* surface-fluorinated (-111)-oriented monoclinic HfO2 (fluorine areal density 18.3 nm⁻²), intact adsorbed NMe3, surface concentration Γ = 0.76 nm⁻²: r2SCAN on r2SCAN+rVV10 geometries (remark: the surface is metastable, as it has a lower form; a bond of the surface opens) adsorbate-induced vacuum level shift relative to the adsorbate-free surface -0.94 eV